Calculated properties

When holes in AgInTeS in Cc is calculated with r2SCAN + SOC (remark: The undoped crystal's own electrons and holes change the coefficient by 10 μV/K or more up to 10¹⁹ per cm³ at 900 K, and the second set's often at heavier doping and lower temperature too. Those values, of which some even have their sign reversed, hang on the gap, and on giving electrons and holes the same relaxation time. r2SCAN usually makes a gap too narrow. HSE06 gives these bands a gap of 1.09 eV), the thermoelectric power (TEP) at 300 K with doping of 1e+18 per cubic centimetre is 415 μV K⁻¹, the thermoelectric power (TEP) at 300 K with doping of 1e+19 per cubic centimetre is 235 μV K⁻¹, the thermoelectric power (TEP) at 300 K with doping of 1e+20 per cubic centimetre is 122 μV K⁻¹ and the thermoelectric power (TEP) at 300 K with doping of 1e+21 per cubic centimetre is 59 μV K⁻¹.